Calculated properties

Compound  System  Method  Remark  a_iso(¹⁷O) [MHz]  Anisotropic part b of the ¹⁷O hyperfine interaction (A∥ = a_iso + 2b) [MHz]
monoclinic hafnia  point defect O_i, charge +1, spin 1/2, about C1 symmetry, nucleus: O with 3 Hf at 2.07 to 2.13 Å and 1 O at 2.20 Å, 2.2 Å from the atom with the most spin  r²SCAN on HSE06 geometries  in a test radical the isotropic part was over 25% off the all-electron value  -41.6  -35.1